When a Ru atom (in C7H9Ru; bonded to 5 C, and to 3 Ru of the surface) of the adsorbed product of the step Ru(EtCp)2 → Ru(EtCp)* + EtCp* on bare Ru(0001) (coverage 0.99 per nm²) is calculated with r²SCAN on r²SCAN+rVV10 geometries (remark: the product may have lower forms), the Ru Bader charge (ground state) is 0.18 e, the Bader charge of Ru with the core hole (hole charge included) is -0.11 e and the change in adsorbate Bader electron population from the ground state to the core-hole state (overestimates electron transfer) is 1.18.